Computed values

PtAu₂ (C2/m), -1.2% strain applied along the [100] axis | EAM (force field) | volume per atom 17.2 Å³/atom
CdSiN2 (I-42d), at 5 GPa | BEEF-vdW | volume per atom 11.8 Å³/atom